[r2SCAN+rVV10] Si(100)-(2×1):H, one H per surface dimer atom, reaction Si-H* + NiCp2 → Si-Ni(C5H5)* + CpH (ligand exchange on a hydrogen-ended surface), periodic surface cell, 1.18 nm² (remark: its electronic state is in doubt): zero-point correction to the activation barrier (from the adsorbed state) = -0.02 eV, zero-point correction to the transition-state energy (relative to the separated reactants) = -0.01 eV
[r2SCAN+rVV10] Ge(100)-(2×1) surface with one OH and one H per dimer (all OH on the same side of the dimer row), etch step (*Ge)2(*GeH)Ge(OH) + HF(g) + HF(g) → (*Ge)2GeF(OH) + *GeH2 + HF(g) (HF breaking the Ge-Ge dimer bond, with a second HF as the proton's relay), at the Ge (initially O 1.80 Å, Ge 2.44/2.45/2.51 Å) where the 2.51 Å bond breaks, 1.28 nm² cell area (remark: the relay never takes the proton): zero-point correction to the activation barrier (from the adsorbed state) = -0.08 eV, zero-point correction to the transition-state energy (relative to the separated reactants) = 0.10 eV